| Crystal | Case | Functional | Remark | Result |
|---|---|---|---|---|
| dissociation step *CCH2CHCCCHCHC → *CCH2CHCC + *CHCHC on the (100) facet of Ir | - | harmonic transition-state theory on optB88-vdW//rev-vdW-DF2 | the same calculation in rev-vdW-DF2 missed its lab check on barriers | log10 kf(200 °C) in s⁻¹ -3.9; log10 kf(300 °C) in s⁻¹ -0.8; log10 kf(400 °C) in s⁻¹ 1.3; log10 of the reverse rate coefficient in s⁻¹ per surface site at 300 °C, for unit coverages of the reacting species 1.5 |
| the reaction Ru(dmbd)(CO)3* → Ru(CH3C(CH)C(CH2)CH3)(CO)3* + H* on Ru(0001) precovered with 10.1 H per nm² | 1.59 nm² cell, dmbd: 2,3-dimethylbutadiene | harmonic transition-state theory on optB88-vdW//rev-vdW-DF2 | the same calculation in rev-vdW-DF2 missed its lab check on clean surfaces' barriers; a ligand is bound by another atom than usual; the search may have missed a lower arrangement of the layer; may be too fast, as any rise to the separated fragments isn't counted | log10 kf(200 °C) in s⁻¹ 6.8; log10 kf(300 °C) in s⁻¹ 8.0; log10 kf(400 °C) in s⁻¹ 8.8 |